First-principles data

Calculations on the reaction Ru(tmm)(CO)3 → C7H5O3Ru* + H* (by C-H scission; Ru(tmm)(CO)3 = tricarbonyl(trimethylenemethane)ruthenium) at a full inhibitor layer of imidazole (bound by imidazole → C3H3N2* + ½ H2; 4.4 per nm²), less one molecule per cell, on clean (0001) facet of Ru (cell footprint 1.57 nm²) with r²SCAN+rVV10 (remark: not checked against measurements) yield a reaction energy (from the separated reactants to the adsorbed products) of -0.91 eV.
Calculations on the reaction O-[C4H12NSi]* + MoO2Cl2 → O-MoO2Cl* + [C4H12NSi]Cl at a full inhibitor layer of bis(dimethylamino)dimethylsilane (bound by SiMe2(NMe2)2 + H* → SiC4H12N* + C2H7N; 1.7 per nm²), less one molecule per cell, on non-crystalline HfO2 with 6.7 surface OH groups per square nanometer (A = 1.19 nm², P = 10 Pa) with transition-state theory on r²SCAN+rVV10 (remark: not checked against measurements; one patch of a glass that a learned potential made; with estimated vibrations) yield a log10 of the prefactor of the reaction from the adsorbed state in s⁻¹ (400 °C) of 13.2 and a log10 of the rate constant of the reaction from the adsorbed state in s⁻¹ (400 °C) of -1.1.
Calculations on the reaction Hf(MeCp)2Me(OMe) → Hf(MeCp)2(OMe)* + Me* (Hf(MeCp)2Me(OMe) = methoxo(methyl)bis(methylcyclopentadienyl)hafnium) at a full inhibitor layer of aniline (bound by aniline → C6H6N* + ½ H2; 2.7 per nm²), less one molecule per cell, on clean (110) facet of W (A = 1.48 nm², P = 10 Pa) with transition-state theory on optB88-vdW//r²SCAN+rVV10 (remark: not checked against measurements; a lower path may exist; a product has no bond to the surface, and might desorb; an unconfirmed saddle; the product can fall back, so it assumes a further step that takes 1 s; with estimated vibrations) yield a log10 of the net rate per site in s⁻¹, ignoring competing reactions (150 °C) of -7.4, a log10 of the net rate per site in s⁻¹, ignoring competing reactions (250 °C) of -9.2 and a log10 of the net rate per site in s⁻¹, ignoring competing reactions (350 °C) of -10.5.
Calculations on GaCl3 adsorbed on a full inhibitor layer of (dimethylamino)trimethylsilane (bound by SiMe3(NMe2) + H* → SiC3H9* + C2H7N; 2.8 per nm²) on non-crystalline SiO2 with 4.1 surface OH groups per square nanometer (A = 1.45 nm², P = 10 Pa) with transition-state theory on optB88-vdW//r²SCAN+rVV10 (remark: not checked against measurements; one patch of a glass that a learned potential made; the slab has a lower form; with estimated vibrations) yield a log10 of the equilibrium fractional coverage by the intact molecule, ignoring reactions (250 °C) of -6.6.